Within r²SCAN+D3(BJ)-ATM, Ba4N2HCl in R-3m is found to have a hole mass (harmonic mean over directions) of 1.531 m_e.

KNa2CdH5 in Immm was studied in r2SCAN, where its hole mass (harmonic mean over directions) equals 0.506 m_e.

ordered Zn0.5Cd0.5CN2 in R-3m (SL with (m, n) = (1, 1)) was studied in r2SCAN (remark: doubtful), where its hole mass (harmonic mean over directions) equals 0.708 m_e.

Within r²SCAN+SOC, MgCuAgSiSe4 in I-4 is found to have a hole mass (harmonic mean over directions) of 0.401 m_e.